DFT results

Within DFT (r2SCAN), tetragonal Ca<sub>2</sub>NiRh<sub>3</sub>Sn<sub>4</sub> (P-4m2, #115) is found to have a CIELAB lightness L* of 80, an a* value of -1, a b* of 11 and a CIELAB chroma C* of 11.

BaNiRhP2 (I-4m2) was studied in DFT (r2SCAN), where its CIELAB lightness L* equals 63, its a* value equals 7, its b* equals -3 and its CIELAB chroma C* equals 7.

Within DFT (r2SCAN), tetragonal RhPdPt<sub>2</sub> (P4/mmm, #123) is found to have a CIELAB lightness L* of 90, an a* value of 0.00, a b* of 3 and a CIELAB chroma C* of 3.

Within DFT (r2SCAN), tetragonal MnRhIr<sub>2</sub> (P4/mmm, #123) is found to have a CIELAB lightness L* of 86, an a* value of 2, a b* of -1 and a CIELAB chroma C* of 2.

Within DFT (r2SCAN), Y2RhGe (P21/m) is found to have a CIELAB lightness L* of 77, an a* value of -1, a b* of 9 and a CIELAB chroma C* of 9.

orthorhombic ZrPt<sub>2</sub> (Pnma, #62) was studied in DFT (r2SCAN), where its CIELAB lightness L* equals 76, its a* value equals 3, its b* equals 4 and its CIELAB chroma C* equals 5.

orthorhombic Rb<sub>3</sub>Tl<sub>3</sub>As<sub>2</sub> (Cmcm, #63) was studied in r²SCAN+rVV10, where its CIELAB lightness L* equals 65, its a* value equals 1, its b* equals -6 and its CIELAB chroma C* equals 7.

monoclinic Ca<sub>4</sub>Al<sub>2</sub>Sn<sub>5</sub> (P2/m, #10) was studied in DFT (r2SCAN), where its CIELAB lightness L* equals 78, its a* value equals 1, its b* equals 3 and its CIELAB chroma C* equals 4.

Within r²SCAN+rVV10, rhombohedral CdSnSbAs (R3m, #160) is found to have a CIELAB lightness L* of 67, an a* value of 3, a b* of -6 and a CIELAB chroma C* of 6.

Within DFT (r2SCAN), orthorhombic V<sub>2</sub>Zn (Fmmm, #69) is found to have a CIELAB lightness L* of 78, an a* value of 0.00, a b* of 0.00 and a CIELAB chroma C* of 0.00.

orthorhombic NbMo (Cmmm, #65) was studied in DFT (r2SCAN), where its CIELAB lightness L* equals 83, its a* value equals 0.00, its b* equals 1 and its CIELAB chroma C* equals 1.

ScNiP (Pnma) was studied in DFT (r2SCAN), where its CIELAB lightness L* equals 75, its a* value equals 2, its b* equals 3 and its CIELAB chroma C* equals 3.

tetragonal Sr<sub>5</sub>Ge<sub>2</sub>Si (I4/mcm, #140) was studied in DFT (r2SCAN), where its CIELAB lightness L* equals 74, its a* value equals -4, its b* equals -4 and its CIELAB chroma C* equals 6.

Within DFT (r2SCAN), tetragonal NiPdCu<sub>6</sub> (P4/mmm, #123) is found to have a CIELAB lightness L* of 83, an a* value of 1, a b* of 3 and a CIELAB chroma C* of 3.

Within DFT (r2SCAN), monoclinic CaMgZn (P2<sub>1</sub>/c, #14) is found to have a CIELAB lightness L* of 90, an a* value of -1, a b* of 6 and a CIELAB chroma C* of 6.

tetragonal YPd<sub>8</sub>Pt<sub>4</sub> (I4/mmm, #139) was studied in DFT (r2SCAN), where its CIELAB lightness L* equals 82, its a* value equals 2, its b* equals 3 and its CIELAB chroma C* equals 4.